First-principles data

InGaZnO₄ in a low-density amorphous state at 5.53 g/cm³, O atom (bonded to 3 Ga; to 1 In and 3 Ga without the defect; 3.71 Å from the defect) at an O vacancy holding one H (charge +1; as H on metal; the missing O was bonded to 3 Ga and 1 Zn; nearest metals Ga at 2.1 Å, Zn at 2.2 Å, Ga at 2.4 Å, Ga at 2.5 Å and Ga at 3.1 Å)
functional: r2SCAN
remark: not checked against measurements; a learned potential made the glass; the structure isn't a minimum in HSE06; without the cell's charged background, about 0.2 eV higher per unit of positive charge; with the core hole its sign may differ
initial-state O 1s binding energy relative to the average for oxygen in the defect-free film: -0.42 eV
change in the atom's initial-state O 1s binding energy on introducing the defect: -0.57 eV

β′-AgZn
functional: r2SCAN + Boltzmann transport with electron-phonon scattering
remark: this method missed its lab check on Hall coefficients for a constant mean free path; the functionals disagree on the Hall coefficient's sign
weak-field ordinary Hall coefficient at 295 K: 0.057 ×10⁻¹⁰ m³/C
phonon-limited Hall mobility μH at 295 K: 1.1 cm²/(V s)

amorphous In-Ga-Zn oxide (In:Ga:Zn = 3:1:2), O atom (bonded to 1 In, 1 Ga and 1 Zn; to 2 In and 1 Ga without the defect; 3.16 Å from the defect) at interstitial H (charge -1; as H on metal; nearest metals Ga at 1.6 Å, Zn at 2.1 Å, In at 3.1 Å, Zn at 3.2 Å and In at 3.3 Å)
functional: HSE06 on r2SCAN geometries
remark: such values missed their lab check; a learned potential made the glass; usually not the lowest form at this charge; includes a lasting rearrangement of the glass
¹⁷O quadrupolar coupling constant C_Q: -4.12 MHz

TiN in Fm-3m, step along [010] on the (100) surface, unreconstructed, one layer high, from the vicinal (501) surface with terraces 10.5 Å wide, for the N atom with 4 neighbours within 2.53 Å
functional: PBEsol
displacement Δz from the ideal bulk site along the outward normal of the vicinal surface: 0.05 Å
average bond length change relative to bulk: -0.5 %

gaseous Nb(NMe2)4⁻, singlet, anion of: tetrakis(dimethylamido)niobium
functional: r2SCAN-D4//ωB97X-D3(BJ)
remark: a ground state's spin is unsure; the ion is at best metastable
electronic energy of the triplet state with respect to the singlet state: 0.10 eV

the gas-phase reaction MoO2H2 → MoO2H + H
functional: r2SCAN-D4//PBE0-D3(BJ)
remark: not checked against measurements
bond strength as the dissociation enthalpy at T = 298 K: 295.8 kJ/mol

amorphous gallium zinc oxide (Ga:Zn = 1:1 in atomic ratio) with interstitial hydrogen, n = 32 electron-trap sites, EF = E_CBM
functional: r2SCAN
remark: a learned potential made the glass
sites stable in the +1 charge state, as a share of all sites: 100 %

free-standing (100) slab of polar orthorhombic (Pca21) ZrO₂ with 6 cation layers, polar axis c, 1×2 cell, bare, doped with 1 Ge for Zr per 51 Å² cell, dopants in the middle layers
functional: r2SCAN on r2SCAN+rVV10 geometries
remark: not checked against measurements; includes the doped film's leaving its phase
energy of solution of germanium from rutile GeO₂, forming monoclinic ZrO₂: -0.201 eV per Ge
magnitude of the change in the vacuum-level step ΔE_vac due to doping: 0.02 eV

2H-molybdenum(IV) sulfide in P6₃/mmc, No. 194, carbon–chlorine complex (C_S–Cl_S), 2H, expt. lattice, q = -1, defect point group C_3v
functional: r2SCAN
⟨d(C–Mo)⟩ over 3 Mo neighbors of the defect C: 1.993 Å
total spin magnetic moment: 0 μB

CH₃N(C)CH₂* -> CH₂N(C)CH₂* + H* on δ-Ni₂Si(100) with Ni termination, in the b < a < c setting
functional: rev-vdW-DF2
carbon-hydrogen distance in the activated complex (bond being broken): 1.60 Å
ν_imag of the transition state (magnitude, slab frozen): 741 cm^-1
net atomic Bader charges summed over the adsorbate in the transition state: -0.63 e
ΔE_ZPE‡ for the forward reaction: -0.13 eV

one Mn atom on free-standing single-layer h-BN with one missing B atom, under 2% biaxial tensile strain
functional: rev-vdW-DF2 on r2SCAN+rVV10 geometries
remark: not checked against measurements
energy barrier for passing through the monolayer from the landing site: 0.55 eV

substitutional Cl on one Si site 4.4 Å below the Si-terminated C54-TiSi₂(111) surface, lattice parameters a < b < c
functional: r2SCAN+rVV10 on rescaled rev-vdW-DF2 geometries
remark: the same calculation in rev-vdW-DF2 missed its lab check on pure metals; the clean surface is partly reconstructed
Cl-for-Si substitutional energy with μ(Cl) = E(HCl, gas) − ½E(H₂, gas) and μ(Si) = E(solid Si) per atom: 2.17 eV